According to LDA, Ru2CoPt4Cu (P4/mmm) (-1.5% biaxial strain in the (001) plane) has an electronic DOS in a window of about ±0.2 eV centered on the Fermi energy of 1.308 states/eV per atom, a spin polarization ratio near the Fermi energy of -8.28 % and a highest spin magnetic moment among all atomic sites of 1.615 μB.

According to HSE, Sc3Ni2Ag (P4/mmm) (+2.4% biaxial strain in the (100) plane) has an electronic DOS in a window of about ±0.2 eV centered on the Fermi energy of 0.445 states/eV per atom.

According to r²SCAN, rock-salt CeN (+0.5% biaxial strain in the (111) plane) (remark: doubtful) has an electronic DOS in a window of about ±0.2 eV centered on the Fermi energy of 1.198 states/eV per atom.

According to r²SCAN, UPt2Sn (P6_3/mmc) (+2.4% biaxial strain in the (0001) plane) (remark: doubtful: the cell isn't fully relaxed) has an electronic DOS in a window of about ±0.2 eV centered on the Fermi energy of 1.564 states/eV per atom, a spin polarization ratio near the Fermi energy of 50.25 %, a highest spin magnetic moment among all atomic sites of 1.949 μB, an E(ε) − E(0) of 53.18 meV per atom and a mean biaxial stress (tension positive) of 4.041 GPa.

According to WC, trigonal BaSi2 (-1% uniaxial strain along [1-100]) has an electronic DOS in a window of about ±0.2 eV centered on the Fermi energy of 0.326 states/eV per atom, a Fermi velocity averaged over the Fermi surface of 5.699 10⁵ m/s, an E(ε) − E(0) of 0.756 meV per atom and a uniaxial tensile stress (negative in compression) of -0.897 GPa.

According to GGA-PBEsol, CaLaInSn (Amm2) has an electronic DOS in a window of about ±0.2 eV centered on the Fermi energy of 0.630 states/eV per atom, a Fermi velocity averaged over the Fermi surface of 3.026 10⁵ m/s, a Voigt–Reuss–Hill shear modulus of 25.49 GPa, a VRH Young's modulus of 65.11 GPa, an isotropic Poisson ratio (VRH) of 0.277 and a longitudinal sound velocity v_l (polycrystalline) of 3.839 km/s.

At the GGA-PBEsol level, MoCo4Ga3 (I4/mmm) shows an electronic DOS in a window of about ±0.2 eV centered on the Fermi energy of 0.477 states/eV per atom, a spin polarization ratio near the Fermi energy of 39.86 %, a highest spin magnetic moment among all atomic sites of 0.759 μB, a magneto-crystalline anisotropy energy per atom (positive values indicate an easy axis) of 0.025 meV per atom, an E_MCA/V (easy axis positive) of 0.329 MJ/m³ and a μ_orb of the most magnetic element of 0.023 μB.

According to LDA, Zn2InSb2 (I4/mmm) has an electronic DOS in a window of about ±0.2 eV centered on the Fermi energy of 0.328 states/eV per atom.

According to r²SCAN, TiRu3 (Pm-3m) has an electronic DOS in a window of about ±0.2 eV centered on the Fermi energy of 1.084 states/eV per atom, a Fermi velocity averaged over the Fermi surface of 4.631 10⁵ m/s, a VRH Young's modulus of 292.5 GPa, an elastic modulus C11 of 366.2 GPa, an elastic modulus C12 of 218.2 GPa and an elastic modulus C44 of 145.6 GPa.

At the SOGGA level, Ni7Sn (Fm-3m) shows an electronic DOS in a window of about ±0.2 eV centered on the Fermi energy of 1.408 states/eV per atom, a spin polarization ratio near the Fermi energy of -61.41 % and a highest spin magnetic moment among all atomic sites of 0.585 μB.

At the r²SCAN level, BaAu2Pb2 (P21/m) shows an electronic DOS in a window of about ±0.2 eV centered on the Fermi energy of 0.445 states/eV per atom.

At the optB86b-vdW level, Zr3TiC2Sn2 (P3m1) (+1.2% uniaxial strain along [11-20]) shows an electronic DOS in a window of about ±0.2 eV centered on the Fermi energy of 0.444 states/eV per atom.

According to r²SCAN, TaW7 (Immm) has an electronic DOS in a window of about ±0.2 eV centered on the Fermi energy of 0.340 states/eV per atom.

At the vdW-DF-cx level, AuNi2InSb (P3m1) shows an electronic DOS in a window of about ±0.2 eV centered on the Fermi energy of 0.419 states/eV per atom.

At the r²SCAN level, Y3AlN (Pm-3m) shows an electronic DOS in a window of about ±0.2 eV centered on the Fermi energy of 0.399 states/eV per atom, a Voigt–Reuss–Hill shear modulus of 72.16 GPa, a VRH Young's modulus of 172.2 GPa, an elastic modulus C11 of 194.2 GPa, an elastic modulus C12 of 43.37 GPa and an elastic modulus C44 of 70.06 GPa.

According to GGA-PBEsol, Co3Al2 (P4/mmm) (+1.5% biaxial strain in the (001) plane) has an electronic DOS in a window of about ±0.2 eV centered on the Fermi energy of 0.746 states/eV per atom, a spin polarization ratio near the Fermi energy of -38.10 %, a highest spin magnetic moment among all atomic sites of 1.776 μB, a magneto-crystalline anisotropy energy per atom (positive values indicate an easy axis) of -0.008 meV per atom, an E_MCA/V (easy axis positive) of -0.120 MJ/m³ and a μ_orb of the most magnetic element of 0.029 μB.